MnO<sub>4</sub>Ti (space group Pmc2<sub>1</sub>, no. 26) by HSE06, on the structure from r2SCAN+U → optical permittivity ε<sub>opt</sub> 6.13
WO3 (space group P-3c1), temperature: 300 by HSE → largest principal value of the lattice thermal conductivity tensor at room temperature (HSE06, phonon BTE) 8.57 W/mK, Tr(κ<sub>L</sub>)/3 of the isotope-pure crystal at room temperature from the phonon Boltzmann equation with HSE06 5.52 W/mK, fraction of the scattering of heat-carrying phonons arising from four-phonon (4ph) processes in an HSE06 Boltzmann transport calculation at room temperature 5.2 %, κ-weighted median phonon MFP (HSE06, BTE, 300 K) 25.6 nm, phonon thermal conductivity along a at room temperature from the BTE with HSE06 force constants 3.81 W/mK, HSE06 phonon thermal conductivity in the b direction at room temperature from Boltzmann transport theory 3.81 W/mK
AgCuGaHgS<sub>4</sub> (space group I-4, no. 82) by r²SCAN → compression modulus 71 GPa
Pb2AlTaO6 (space group Fm-3m) by r²SCAN → mean atomic volume 12.1 Å³/atom
delafossite CuO<sub>2</sub>Y (space group R-3m, no. 166) by a photodiode's simulation (drift-diffusion, with HSE06's gap and AMSET on r2SCAN's bands) → photodetector bandwidth 6.28 GHz, η × f<sub>3dB</sub> 6.28 GHz, saturation photocurrent density 619.3 A/cm², quantum efficiency at a wavelength of 193 nm 100 %
AlAsS (space group P2<sub>1</sub>3, no. 198) by r2SCAN+rVV10 → crystal density 4.09 g/cm³, energy relative to competing phases 202 meV atom⁻¹, crystal binding energy relative to isolated atoms 3.93 eV/atom
ReTeSe (space group F-43m) by r²SCAN → compression modulus 81 GPa
Be2GeS4 (space group I-4), (112) surface by r²SCAN → surface energy γ 0.61 J/m²
O<sub>3</sub>ScTi(100) surface (space group Cc, no. 9) by r²SCAN → surface energy γ 1.28 J/m²
In<sub>11</sub>Li<sub>4</sub>Sb (space group I4/mmm, no. 139) by r2SCAN+rVV10 → E<sub>form</sub> -0.19 eV/atom
AlN (space group P6<sub>1</sub>22, no. 178) by GW (G0W0 from r2SCAN) → theoretical band gap E<sub>g</sub> 2.54 eV; vs expt.: AlN (phase not stated): band gap = 6.28 eV (5 K, direct, optical absorption)
P<sub>2</sub>Rh<sub>2</sub>RuSiTi<sub>3</sub> (space group Amm2, no. 38), spin-orbit: if heavy by r2SCAN with the coupling to phonons → electronic heat capacity coefficient calculated with r2SCAN, after any correction for spin-orbit interaction 17.68 mJ/(mol K²)